Computed values

Formula, Space group, Case, Method, Remark, Result
a-InGaZnO4 obtained at a quenching rate of 3 K ps⁻¹, -, "O atom (bonded to 1 In, 1 Ga and 2 Zn; to 1 In, 1 Ga and 1 Zn without the defect; 3.69 Å from the defect) at an O vacancy holding one H (charge +1; as H on metal; the missing O was bonded to 1 In, 1 Ga and 2 Zn; nearest metals Zn at 1.7 Å, Zn at 1.8 Å, Ga at 2.1 Å, In at 3.0 Å and Zn at 3.2 Å)", HSE06 on r2SCAN geometries, such values missed their lab check; a learned potential made the glass; includes a lasting rearrangement of the glass, ¹⁷O NMR quadrupolar coupling parameter C_Q 2.01 MHz
polar Pca2₁ phase of Hf0.5Zr0.5O2 with 6.25 cat.% Gd and compensating vacancies on 1.56% of O sites, -, "fully relaxed, one Hf15Zr15Gd2O63 SQS, lowest unconstrained polarization switching pathway found for 32 f.u.", r2SCAN+rVV10, 4f levels left out, V/N_cation at the transition state 33.96 Å³; computed bandgap (at the transition state) 4.16 eV
Si(111):H with a single H on every topmost Si atom, -, "C atom (in C5H3F6O2; bonded to H, O and 2 C) of reacted hexafluoroacetylacetone (enol) (turned into C5H3F6O2 (with H from the slab, on Si)), adsorbed at an areal density of 0.87/nm²", r2SCAN on r2SCAN+rVV10 geometries, other products may be lower, "Bader effective charge of carbon in the ground state 0.54 e; C Bader charge (core-hole state, incl. hole charge) -0.55 e; gain in QTAIM electron population of the adsorbate due to the core hole (exaggerates the charge transfer) 0.16"
reaction cyclo[CH(SiH2)CHCHCHCH]* → cyclo[CH(SiH)CHCHCHCH]* + H* on Si-terminated NbSi2(10-12), -, -, harmonic transition-state theory on r2SCAN+rVV10//rev-vdW-DF2, the same calculation in rev-vdW-DF2 missed its lab check on barriers, "base-10 logarithm of the forward reaction rate constant in s⁻¹ at 200 °C 5.9; base-10 logarithm of the forward reaction rate constant in s⁻¹ at 300 °C 7.2; base-10 logarithm of the forward reaction rate constant in s⁻¹ at 400 °C 8.1; log10 of the reverse rate constant in s⁻¹ at 300 °C, per site at unit coverages 7.0"
gas-phase dissociation ZrCl(NMe2)⁻ → ZrCl⁻ + NMe2, -, -, ωB97M-V//ωB97X-D3(BJ), not checked against measurements, reaction energy for dissociation at 0 K 3.76 eV
amorphous ternary oxide containing gallium and zinc in a mole ratio of 1 to 2, -, "O atom (of a hydroxyl; neighbours Ga at 1.87 Å (which has 3 O), Zn at 2.03 Å (4 O), Zn at 2.15 Å (4 O); H at 1.020 Å; 1.02 Å from the defect) at an O vacancy holding two H (charge +2; as one H on metal and a hydroxyl; the missing O was bonded to 2 Ga and 1 Zn; nearest metals Ga at 1.8 Å, Ga at 1.9 Å, Zn at 2.3 Å, Zn at 2.7 Å and Zn at 3.6 Å)", HSE06 ΔSCF on r2SCAN geometries, "a learned potential made the glass; without the cell's charged background, about 0.2 eV higher per unit of positive charge", XPS chemical shift ΔE_b of the O 1s level relative to its mean in the defect-free film 2.21 eV
an isolated pair of neutral K and Ti atoms, -, "lowest electronic state found, classical scattering by the repulsive part of the potential, by centre-of-mass energy", scalar-relativistic CCSD(T), "not checked against measurements; less sure, as one determinant describes the pair poorly", diffusion cross section at 100 eV 3.49 Å²; diffusion cross section at 300 eV 1.97 Å²; diffusion cross section at 1000 eV 0.959 Å²; diffusion cross section at 3000 eV 0.434 Å²
"orthorhombic Hf0.5Zr0.5O2 thin film between (111)-oriented TiN electrodes, with 5.6 additional oxygen atoms per square nanometer", -, "O atom (bonded to 1 B at 1.49 Å, 3 Hf at 2.17 to 2.27 Å and 1 Zr at 2.65 Å; bonded to the added B; 2.6 Å into the orthorhombic Hf0.5Zr0.5O2 from the electrode's outer plane that the polarization points towards) at interstitial B (1.6 Å into the orthorhombic Hf0.5Zr0.5O2 from the electrode's outer plane that the polarization points towards) in a stack", LAK ΔSCF on r2SCAN geometries, atoms' shifts narrowly missed their lab check; one small model of the interface; the oxide has a head-to-head domain wall; includes a wider rearrangement of the stack; atoms move off their sites; the oxide's binding energies are probably too high, "oxygen 1s photoelectron binding energy E_b below the Fermi level, calibrated to one experimental reference line 532.04 eV"
HfBr4(cr), -, "molecular crystal, space group Pa-3, 8 formula units per primitive cell, hypothetical packing copied from the Ti analogue", rev-vdW-DF2, "the real compound may be bridged, and far less volatile", average Hf–Br bond length 2.454 Å; minimum intermolecular Br–Br distance 3.96 Å
As + Y system (two neutral atoms in free space), -, "zero of energy at infinitely separated atoms, lowest electronic state obtained", scalar-relativistic PBE0, not checked against measurements, interaction energy ΔE_int at 2.2 Å -2.347 eV
NbOBr2⁺ + Br dissociation pathway of isolated NbOBr3⁺, -, -, ωB97M-V//ωB97X-D3(BJ), not checked against measurements, reaction energy for dissociation at 0 K 1.53 eV
"TiO2:Ge (rutile, 1 Ge_Ti in 8 f.u.)", -, "(110) film at +2% biaxial strain, space group Cm, the ideal rutile cell's axes a ≤ b", DFT-LDA, not checked against measurements; functionals disagree on whether it's polar; for one orientation of the dopants; undoped rutile TiO2 comes out much too soft; includes local shifts around the defects, average polar displacement of Ti along a 0.016 Å; mean polar off-centring of titanium along the b axis 0.016 Å; avg. Ti polar shift ∥ c 0.031 Å
the reaction Hf(N(CH3)2)2N* → Hf(N(CH3)2)2* + N* on Hf/N-terminated HfN(100), -, -, r2SCAN+rVV10//rev-vdW-DF2, this method puts whole depositions too far uphill; the program warned about an electronic state, ΔE_rxn (species adsorbed separately) 2.53 eV
Si2H6 adsorbed on single-layer MoS2 without a substrate, -, "molecular adsorption, coverage 0.72 nm⁻²", RPBE-D3//r2SCAN+rVV10, not checked against measurements, adsorption energy E_ads (negative = exothermic) -0.35 eV
bare (110) face of tungsten, -, "reaction MoF6 → MoF5* + F* at a full inhibitor layer of butanethiol (bound by BuSH → C4H9* + S* + ½ H2; 2.7 per nm²), 1.48 nm² supercell, gas pressure 10 Pa", transition-state theory on r2SCAN+rVV10, "not checked against measurements; a higher saddle may lie on the way; an unconfirmed saddle; its electronic state is in doubt; the inhibitors move aside, over an unknown barrier; the product can fall back, so it assumes a further step that takes 1 s; with estimated vibrations", "log10 of the net turnover frequency in s⁻¹ at 250 °C, neglecting competing reactions 1.6; log10 of the net turnover frequency in s⁻¹ at 400 °C, neglecting competing reactions 1.3; log10 of the net turnover frequency in s⁻¹ at 550 °C, neglecting competing reactions 1.0"
Rh, Fm-3m, "randomly placed P atoms on Rh sites, 12.0 per 100 lattice sites", r2SCAN on PBEsol geometries, many defects may have changed form on relaxing, approximate percentage of the projected density of states at E_F on Rh atoms 99 %; approximate percentage of the projected density of states at E_F on P atoms 1 %
elementary step CH3CHC* → CH2CHC* + H* on the Si-terminated (210) surface of HfSi (cell with b < c < a), -, -, rev-vdW-DF2, -, "C-H bond length in the transition state (breaking bond) 1.64 Å; modulus of the imaginary harmonic frequency of the transition structure on a rigid slab 885 cm-1; Q_ads^TS (Bader, net) -1.73 e; zero-point energy correction to the forward activation energy -0.14 eV"
free-standing (001) slab of polar orthorhombic (Pca21) Hf0.5Zr0.5O2 with 6 cation layers, -, "3 F⁻ added at the positive polar surface and 3 F replacing O at the negative one per 53 Å², 1×2 in-plane supercell, polar c axis, Hf planes alternating with Zr planes", HSE06 on r2SCAN+rVV10 geometries, not checked against measurements; it may have no barrier to the lower form; only metastable; the k-mesh can miss a band edge, "electron affinity (EA) based on the bulk conduction band edge, on the face with positive polarisation charge 2.72 eV; E_ea relative to the bulk conduction-band edge (negatively polarised face) 2.83 eV"
4H-SiC, P63mc, "vacancy of C next to a vacancy of Si, on the quasi-cubic site of C and the quasi-cubic site of Si, net spin 1 μB at charge -1 and 0 μB at charge -2, in a metastable form at charge -2", HISS, -, offset ΔQ of the potential energy curve minima for charge states -1 and -2 0.81 amu^½ Å; largest single-atom relaxation between charge states -1 and -2 0.08 Å
bare Ru(0001) vs. a-SiO2 (4.1 OH/nm²), -, "initial uptake of tricarbonyl(1,3-cyclohexadiene)ruthenium after the inhibitor bis(dimethylamino)dimethylsilane (100 Pa; a layer with a one-molecule gap in each cell wherever it stays), at 10 Pa precursor", transition-state theory on rev-vdW-DF2//r2SCAN+rVV10 (no better than guessing on published processes), "this method missed its lab check on sticking probabilities; first steps on ideal surfaces, not a film's selectivity; one patch of a glass that a learned potential made; the limits are for a further step that takes 1 s or no time; the slab has a lower form; this approach missed its lab check on selectivity; uptake on Ru(0001) may be too high; uptake on SiO2 may be too high", lower limit of log10 of the uptake-rate ratio Ru(0001)/SiO2 at 150 °C 15.4; upper limit of log10 of the uptake rate on Ru(0001) over that on SiO2 at 150 °C 16.9
Cu, Fm-3m, "Ar bound to a monovacancy, nearest neighbors of Ar: 12 Cu", r2SCAN meta-GGA, "not checked against measurements; the small cell strains the interstitial, raising its energy", interstitial Ar–vacancy binding energy without zero-point correction (positive = attractive) 4.31 eV; interstitial Ar–vacancy binding energy including zero-point energy (positive = attractive) 4.31 eV
gas-phase dissociative ionization e⁻ + Bi(OMe) → Bi⁺ + OCH3 + 2 e⁻, -, -, CCSD(T)//ωB97X-D3(BJ), not checked against measurements; an atom's spin-orbit lowering may be too small, thermochemical threshold at 0 K 9.45 eV
adsorbate-free Co (0001) facet, -, "surface Co atom (bonded to 9 Co, and to Ga of the adsorbate; level with the adsorbate-free surface's top heavy atom; one of 3 alike) beside reacted GaMe3 (split into CH3Ga (on Co) and 2 × CH3 (on Co)), adsorbed at an areal density of 1.19/nm²", PBEsol ΔSCF on r2SCAN+rVV10 geometries, "its lab check passed, but had no case like this; other products may be lower; about the mean of a spin-split line", ΔE_B(Co 2p3/2) relative to the substrate line -0.16 eV
ZrO2, P42/nmc, interstitial Mg, r2SCAN meta-GGA, -, Bader charge on Mg for defect charge state q = +2 1.72 e
Σ29 (730)[001] symmetric tilt grain boundary in rock-salt TiN, -, -, r2SCAN meta-GGA, not checked against measurements, GBE 1.978 J m-2; interface excess volume per area 0.81 Å
the reaction AlHI* → AlI* + H* on Al/Rh-terminated RhAl(110), -, -, harmonic transition-state theory on optB88-vdW//rev-vdW-DF2, the same calculation in rev-vdW-DF2 missed its lab check on barriers, "log10 of the reverse rate constant in s⁻¹ at 300 °C, per site at unit coverages 12.0"
gaseous CH2, -, -, PBE0-D3(BJ), -, magnitude of the dipole moment 0.60 D; energy of the highest occupied molecular orbital -7.19 eV; computed HOMO–LUMO gap 5.27 eV; zero-point vibrational energy 45.4 kJ mol⁻¹; standard entropy S° at 298 K 195 J/(mol K); harmonic vibrational frequency of the most intense IR band 1053 cm-1
amorphous In-Ga-Zn oxide (In:Ga:Zn = 4:2:3), -, "Zn atom (bonded to 5 O; 3.33 Å from the defect) at an O vacancy holding one H (charge -1; as H on metal; the missing O was bonded to 2 In and 1 Zn; nearest metals In at 1.7 Å, In at 2.1 Å, Zn at 2.1 Å, In at 3.4 Å and In at 3.5 Å)", LAK on r2SCAN geometries, "such values missed their lab check; a learned potential made the glass; metals trap two of the electrons, and in HSE06 such forms are almost never as stable as charge +1", QCC C_Q for Zn-67 20.6 MHz
Mg + La system (two neutral atoms in free space), -, "lowest-lying state found, taken as positive with the positive pole at La", scalar-relativistic r2SCAN, -, dipole at 2 Å internuclear separation 4.54 D; dipole at 2.2 Å internuclear separation 4.46 D; dipole at 2.4 Å internuclear separation 2.51 D; dipole at 2.6 Å internuclear separation 1.32 D; dipole at 2.8 Å internuclear separation 1.04 D
scandium nickel germanide (Sc3Ni4Ge4), Immm, r2SCAN-optimized geometry with lattice parameters a < b < c, r2SCAN + spin-orbit coupling + Boltzmann transport with a constant mean free path, not checked against measurements, "orbital magnetoresistance with the field perpendicular to the current (three-axis average, field × mean free path = 100 T nm) 2.7 %; orbital magnetoresistance with the field perpendicular to the current (three-axis average, field × mean free path = 1000 T nm) 65 %; orbital Δρ/ρ (B ∥ I, three-axis average, Bℓ = 100 T nm) 1.2 %; orbital Δρ/ρ (B ∥ I, three-axis average, Bℓ = 1000 T nm) 23 %"
indium arsenide (InAs), -, "C atom occupying an In lattice site (CIn), defects of charge +1 at 1 × 10²⁰ cm⁻³, no scattering by free electrons or holes", r2SCAN + T-matrix and Boltzmann transport, this method missed its lab check on dopants that give free carriers; the defect's scattering is probably a little low; the host's gap nearly or wholly closes in this functional, κ_lat at 300 K with the defect modeled as a pure force-constant perturbation 15.8 W/m-K
HfO2, Pca21, "W on Hf's site, in its lowest form at each charge", HSE06 hybrid DFT, not checked against measurements, "charge-state transition level (+/0) referenced to the VBM 3.43 eV; pressure coefficient of the (+1/0) charge transition level with respect to the valence band edge 12 meV/GPa; shift per unit pressure of the (+1/0) trap depth measured from the conduction band edge, E_C − E_T -3 meV/GPa"